[r²SCAN+D3(BJ)] AsS2 [C2]: mean atomic volume = 23 Å^3/atom
[rMS-RPBEl] Cr6AlGaN2 [Fm-3m]: average DOS within approximately ±0.2 eV of the Fermi level = 0.916 states/eV per atom